DFT results

[transition-state theory on optB88-vdW//r²SCAN+rVV10 (no better than guessing on published processes)] bare TiN(100) vs. amorphous SiO2 (4.1 OH nm⁻²), initial uptake of (2,4-dimethylpentadienyl)(ethylcyclopentadienyl)ruthenium after the inhibitor (dimethylamino)trimethylsilane (100 Pa; a full layer wherever it stays), precursor at 10 Pa (remark: r2SCAN+rVV10 missed its lab check on sticking probabilities; first steps on ideal surfaces, not a film's selectivity; one patch of a glass that a learned potential made; the slab has a lower form; this approach missed its lab check on selectivity; uptake on SiO2 is rough; uptake on TiN(100) may be too high): log₁₀ of the uptake-rate ratio of TiN(100) to SiO2 at 150 °C = 21.7